| Crystal | Symmetry | System | Method | Result |
|---|---|---|---|---|
| HfS2 | Fd-3m | (111) in-plane biaxial strain of -1% | PET-MAD-S 1.6+D3(BJ) (machine-learned potential) | mean atomic volume 22 Å³ per atom |
| NaMgBi | P4/nmm | - | AM05 | elastic tensor component C44 9.17 GPa; ν (Hill average) 0.268; polycrystalline longitudinal sound velocity 2.907 km/s; transverse elastic wave velocity in the polycrystal 1.635 km/s; θ_D from the mean sound velocity 176.4 K |